{"formula": "Co2ZrGe2", "sg": "I4/mmm", "case": "(100) surface, 5.7 Å film", "xc": "PBEsol", "work function [eV]": 4.52}